Calculated properties

compound, system, functional, remark, result
gaseous IrI4, name: iridium tetraiodide, CCSD(T)//ωB97X-D3(BJ), not checked against measurements, vertical ionization energy 8.12 eV; adiabatic ionization energy 8.00 eV
gaseous GaH2(NEt2), name: (diethylamido)dihydridogallium, PBE0-D3(BJ)//ωB97X-D3(BJ), -, vertical ionization energy 8.00 eV
gaseous PCl2(NCO), name: dichloro(isocyanato)phosphine, r2SCAN-D4//ωB97X-D3(BJ), not checked against measurements, vertical ionization energy 9.86 eV; adiabatic ionization energy 9.26 eV; adiabatic electron affinity 1.60 eV; anion vertical detachment energy 3.54 eV
gaseous Te(SiH3)Cl, name: chloro(silyl)tellurium, r2SCAN-D4//ωB97X-D3(BJ), not checked against measurements, vertical ionization energy 8.51 eV; adiabatic ionization energy 8.35 eV; vertical electron affinity 0.93 eV; adiabatic electron affinity 2.02 eV; anion vertical detachment energy 3.03 eV
gaseous Cu(NH2), name: amidocopper, PBE0-D3(BJ)//ωB97X-D3(BJ), not checked against measurements, vertical ionization energy 8.32 eV; adiabatic ionization energy 7.85 eV; vertical electron affinity 0.71 eV; adiabatic electron affinity 0.74 eV; anion vertical detachment energy 0.78 eV
gaseous BHI2, name: diiodoborane, PBE0-D3(BJ)//ωB97X-D3(BJ), -, vertical ionization energy 9.33 eV
gaseous AlMe2(iBu), name: isobutyldimethylaluminium, r2SCAN-D4//ωB97X-D3(BJ), this method's mean absolute error is over its lab check's limit, vertical ionization energy 8.67 eV
gaseous CF3COMe, "name: 1,1,1-trifluoroacetone", r2SCAN-D4//ωB97X-D3(BJ), this method's mean absolute error is over its lab check's limit, vertical ionization energy 10.48 eV; adiabatic electron affinity 0.36 eV